Calculated properties

Compound & System & Functional & Remark & Result \\
\hline
gaseous RhCp(C4H6) & name: (butadiene)(cyclopentadienyl)rhodium & G0W0@ωB97X-D3(BJ)//ωB97X-D3(BJ) & not checked against measurements & vertical ionization energy from occupied level 13 (counted from the HOMO, degenerate levels as one) 16.6 eV; vertical ionization energy from occupied level 14 (counted from the HOMO, degenerate levels as one) 17.5 eV; vertical ionization energy from occupied level 15 (counted from the HOMO, degenerate levels as one) 17.6 eV; vertical ionization energy from occupied level 16 (counted from the HOMO, degenerate levels as one) 18.0 eV; vertical ionization energy from occupied level 17 (counted from the HOMO, degenerate levels as one) 20.4 eV; vertical ionization energy from occupied level 18 (counted from the HOMO, degenerate levels as one) 22.5 eV \\
gaseous Ni(MeCp)(OH) & name: hydroxo(methylcyclopentadienyl)nickel & G0W0@ωB97X-D3(BJ)//ωB97X-D3(BJ) & not checked against measurements & vertical ionization energy from occupied level 13 (counted from the HOMO, degenerate levels as one) 13.0 eV; vertical ionization energy from occupied level 14 (counted from the HOMO, degenerate levels as one) 13.0 eV; vertical ionization energy from occupied level 15 (counted from the HOMO, degenerate levels as one) 13.1 eV; vertical ionization energy from occupied level 16 (counted from the HOMO, degenerate levels as one) 13.5 eV; vertical ionization energy from occupied level 17 (counted from the HOMO, degenerate levels as one) 13.7 eV; vertical ionization energy from occupied level 18 (counted from the HOMO, degenerate levels as one) 13.9 eV \\
gaseous Sn(OtBu)3 & name: tris(tert-butoxo)tin & G0W0@ωB97X-D3(BJ)//ωB97X-D3(BJ) & not checked against measurements & vertical ionization energy from occupied level 13 (counted from the HOMO, degenerate levels as one) 13.9 eV; vertical ionization energy from occupied level 14 (counted from the HOMO, degenerate levels as one) 14.4 eV; vertical ionization energy from occupied level 15 (counted from the HOMO, degenerate levels as one) 15.2 eV; vertical ionization energy from occupied level 16 (counted from the HOMO, degenerate levels as one) 15.7 eV; vertical ionization energy from occupied level 17 (counted from the HOMO, degenerate levels as one) 16.2 eV; vertical ionization energy from occupied level 18 (counted from the HOMO, degenerate levels as one) 18.0 eV \\
gaseous ReO2H & name: hydridodioxorhenium & G0W0@ωB97X-D3(BJ)//ωB97X-D3(BJ) & not checked against measurements; a ground state's spin is unsure & vertical ionization energy from occupied level 13 (counted from the HOMO, degenerate levels as one) 15.2 eV; vertical ionization energy from occupied level 14 (counted from the HOMO, degenerate levels as one) 15.6 eV; vertical ionization energy from occupied level 15 (counted from the HOMO, degenerate levels as one) 28.7 eV; vertical ionization energy from occupied level 16 (counted from the HOMO, degenerate levels as one) 29.9 eV \\
gaseous PhNHMe & name: N-methylaniline & G0W0@ωB97X-D3(BJ)//ωB97X-D3(BJ) & - & vertical ionization energy from occupied level 13 (counted from the HOMO, degenerate levels as one) 16.6 eV; vertical ionization energy from occupied level 14 (counted from the HOMO, degenerate levels as one) 17.5 eV; vertical ionization energy from occupied level 15 (counted from the HOMO, degenerate levels as one) 19.1 eV; vertical ionization energy from occupied level 16 (counted from the HOMO, degenerate levels as one) 19.7 eV \\
gaseous Si(OH)2(OMe) & name: dihydroxo(methoxo)silicon & G0W0@ωB97X-D3(BJ)//ωB97X-D3(BJ) & not checked against measurements & vertical ionization energy from occupied level 13 (counted from the HOMO, degenerate levels as one) 16.8 eV; vertical ionization energy from occupied level 14 (counted from the HOMO, degenerate levels as one) 17.9 eV; vertical ionization energy from occupied level 15 (counted from the HOMO, degenerate levels as one) 19.3 eV; vertical ionization energy from occupied level 16 (counted from the HOMO, degenerate levels as one) 22.8 eV; vertical ionization energy from occupied level 17 (counted from the HOMO, degenerate levels as one) 31.3 eV; vertical ionization energy from occupied level 18 (counted from the HOMO, degenerate levels as one) 31.9 eV \\
gaseous BH2(NiPr2) & name: (diisopropylamino)borane & G0W0@ωB97X-D3(BJ)//ωB97X-D3(BJ) & - & vertical ionization energy from occupied level 13 (counted from the HOMO, degenerate levels as one) 17.0 eV; vertical ionization energy from occupied level 14 (counted from the HOMO, degenerate levels as one) 19.2 eV \\
gaseous W(NtBu)(NMe2)2 & name: (tert-butylimido)bis(dimethylamido)tungsten & G0W0@ωB97X-D3(BJ)//ωB97X-D3(BJ) & not checked against measurements & vertical ionization energy from occupied level 13 (counted from the HOMO, degenerate levels as one) 15.0 eV; vertical ionization energy from occupied level 14 (counted from the HOMO, degenerate levels as one) 15.2 eV; vertical ionization energy from occupied level 15 (counted from the HOMO, degenerate levels as one) 15.6 eV; vertical ionization energy from occupied level 16 (counted from the HOMO, degenerate levels as one) 15.6 eV; vertical ionization energy from occupied level 17 (counted from the HOMO, degenerate levels as one) 16.3 eV; vertical ionization energy from occupied level 18 (counted from the HOMO, degenerate levels as one) 17.5 eV \\
gaseous ZrF4(SMe2) & name: (dimethyl sulfide)tetrafluorozirconium & G0W0@ωB97X-D3(BJ)//ωB97X-D3(BJ) & not checked against measurements & vertical ionization energy from occupied level 13 (counted from the HOMO, degenerate levels as one) 20.7 eV; vertical ionization energy from occupied level 14 (counted from the HOMO, degenerate levels as one) 23.9 eV; vertical ionization energy from occupied level 15 (counted from the HOMO, degenerate levels as one) 26.2 eV; vertical ionization energy from occupied level 16 (counted from the HOMO, degenerate levels as one) 34.7 eV; vertical ionization energy from occupied level 17 (counted from the HOMO, degenerate levels as one) 35.8 eV; vertical ionization energy from occupied level 18 (counted from the HOMO, degenerate levels as one) 39.8 eV \\
gaseous ZrCpBr3 & name: tribromo(cyclopentadienyl)zirconium & G0W0@ωB97X-D3(BJ)//ωB97X-D3(BJ) & not checked against measurements & vertical ionization energy from occupied level 13 (counted from the HOMO, degenerate levels as one) 23.3 eV; vertical ionization energy from occupied level 14 (counted from the HOMO, degenerate levels as one) 23.6 eV; vertical ionization energy from occupied level 15 (counted from the HOMO, degenerate levels as one) 28.0 eV; vertical ionization energy from occupied level 16 (counted from the HOMO, degenerate levels as one) 37.8 eV \\
gaseous VO(OiPr)3 & name: triisopropoxooxovanadium & G0W0@ωB97X-D3(BJ)//ωB97X-D3(BJ) & not checked against measurements & vertical ionization energy from occupied level 13 (counted from the HOMO, degenerate levels as one) 14.8 eV; vertical ionization energy from occupied level 14 (counted from the HOMO, degenerate levels as one) 15.5 eV; vertical ionization energy from occupied level 15 (counted from the HOMO, degenerate levels as one) 16.2 eV; vertical ionization energy from occupied level 16 (counted from the HOMO, degenerate levels as one) 19.3 eV; vertical ionization energy from occupied level 17 (counted from the HOMO, degenerate levels as one) 19.4 eV; vertical ionization energy from occupied level 18 (counted from the HOMO, degenerate levels as one) 22.5 eV \\
gaseous Ti(OtBu)4 & name: tetrakis(tert-butoxo)titanium & G0W0@ωB97X-D3(BJ)//ωB97X-D3(BJ) & not checked against measurements & vertical ionization energy from occupied level 13 (counted from the HOMO, degenerate levels as one) 15.2 eV; vertical ionization energy from occupied level 14 (counted from the HOMO, degenerate levels as one) 15.7 eV; vertical ionization energy from occupied level 15 (counted from the HOMO, degenerate levels as one) 18.0 eV; vertical ionization energy from occupied level 16 (counted from the HOMO, degenerate levels as one) 18.3 eV; vertical ionization energy from occupied level 17 (counted from the HOMO, degenerate levels as one) 22.3 eV; vertical ionization energy from occupied level 18 (counted from the HOMO, degenerate levels as one) 24.5 eV \\
gaseous SiHMe(OEt) & name: ethoxohydrido(methyl)silicon & G0W0@ωB97X-D3(BJ)//ωB97X-D3(BJ) & not checked against measurements & vertical ionization energy from occupied level 13 (counted from the HOMO, degenerate levels as one) 15.3 eV; vertical ionization energy from occupied level 14 (counted from the HOMO, degenerate levels as one) 16.3 eV; vertical ionization energy from occupied level 15 (counted from the HOMO, degenerate levels as one) 17.7 eV; vertical ionization energy from occupied level 16 (counted from the HOMO, degenerate levels as one) 20.6 eV; vertical ionization energy from occupied level 17 (counted from the HOMO, degenerate levels as one) 22.6 eV; vertical ionization energy from occupied level 18 (counted from the HOMO, degenerate levels as one) 24.3 eV \\